Computed values

compound	symmetry	case	method	remark	result
Co8Si3Ge	Pm, monoclinic	spin-polarized, FM	r2SCAN	-	total magnetic moment per atom 0.5 μB/atom
NbWFe2Ga4Ge4	I-42m, tetragonal	-	MACE-MPA-0 (machine-learned potential)	not the ground state; without LO-TO splitting	highest phonon wavenumber at q = 0 (without LO–TO splitting) 245 cm⁻¹
Ge5Si3	P3m1, trigonal	uniaxial [1-100] strain of +1.2%	PET-MAD-S 1.6 (machine-learned potential)	-	mean atomic volume 22 Å³ per atom
SnTe2	Fd-3m, cubic	(001) plane strained biaxially by +3%	PET-MAD-S 1.6 (machine-learned potential)	-	strain-induced change in total energy 6.027 meV atom⁻¹; mean in-plane stress (negative in compression) 0.929 GPa
Zr2V2GeSi	P4mm, tetragonal	-	SevenNet-l3i5 (machine-learned potential)	-	incompressibility 136 GPa
Mo2S3Se	-	nanosheet	PBE	doubtful	ionisation energy 5.6 eV
Ge2SSe	-	nanosheet	PW91	-	direction-averaged hole mass m_h (harmonic mean) 0.352 m₀
KLaZrTiO6	P2/m, monoclinic	-	MACE-MPA-0 (machine-learned potential)	-	mean atomic volume 13 Å³ per atom